First-principles data

SrZnF₆ (strontium zinc fluoride) (P-1, No. 2) by r²SCAN shifted to the HSE06 gap -> refractive index n for 589 nm light polarised at 42° to the c axis 1.61, index of refraction at 589 nm along a principal axis tilted 22° from b 1.81, index of refraction at 28° to the a-axis for a wavelength of 589 nm 2.76
Ca2YWO6 (P21/c) by r²SCAN+U shifted to the HSE06 gap -> refractive index at 589 nm nearly normal to the ab plane 1.80, RI at 589 nm (along b) 1.97, index of refraction at 8° to the a-axis for a wavelength of 589 nm 2.02
potassium tetrafluoroindate (Pnma, No. 62) by r²SCAN shifted to the HSE06 gap -> refractive index n along [100] at λ = 589 nm 1.44, RI at 589 nm (along b) 1.42, refractive index for 589 nm light polarised parallel to the c-axis 1.42
LiCeZnAs₂ (lithium cerium zinc arsenide) (P3m1, No. 156) by r²SCAN shifted to the HSE06 gap -> ordinary index no at 589 nm (E ⊥ c) 3.79, refractive index for 589 nm light polarised parallel to the c-axis 3.83
CsAg₂BiCl₆ (cesium silver bismuth chloride) (R3, No. 146) by r²SCAN shifted to the HSE06 gap with spin–orbit coupling -> ordinary index no at 589 nm (E ⊥ c) 2.06, refractive index for 589 nm light polarised parallel to the c-axis 2.04
C8H12O2S (P21) by r²SCAN+rVV10 shifted to the HSE06 gap -> index of refraction at 34° to the a-axis for a wavelength of 589 nm 1.62, RI at 589 nm (along b) 1.70, refractive index n for 589 nm light polarised at 26° to the c axis 1.71
C10H13ClN2O3S (P21) by r²SCAN+rVV10 shifted to the HSE06 gap -> index of refraction at 44° to the a-axis for a wavelength of 589 nm 1.63, RI at 589 nm (along b) 1.74, refractive index n for 589 nm light polarised at 34° to the c axis 1.80
Au1 Cu1 S3 Se1 (P2₁/m, No. 11) by r²SCAN shifted to the HSE06 gap -> index of refraction at 42° to the a-axis for a wavelength of 589 nm 3.80, refractive index n for 589 nm light polarised at 40° to the c axis 4.18, RI at 589 nm (along b) 4.47
C₆H₄N₄O₃Zn (P2₁/c, No. 14) by r²SCAN+rVV10 shifted to the HSE06 gap -> index of refraction at 31° to the a-axis for a wavelength of 589 nm 1.68, RI at 589 nm (along b) 1.86, refractive index n for 589 nm light polarised at 40° to the c axis 2.14
Lu1 Po2 Rb1 (R-3m, No. 166) by r²SCAN shifted to the HSE06 gap with spin–orbit coupling -> ordinary index no at 589 nm (E ⊥ c) 4.16, refractive index for 589 nm light polarised parallel to the c-axis 3.21
Au2HfTe3 (C2/m) by r²SCAN+rVV10 shifted to the HSE06 gap -> RI at 589 nm (along b) 3.99, index of refraction for 589 nm light polarized perpendicular to the bc-plane 4.06, refractive index for 589 nm light polarised parallel to the c-axis 4.42
AcFeN₂ (actinium iron nitride) (P3₁21, No. 152) by r²SCAN shifted to the HSE06 gap -> ordinary index no at 589 nm (E ⊥ c) 3.40, refractive index for 589 nm light polarised parallel to the c-axis 3.65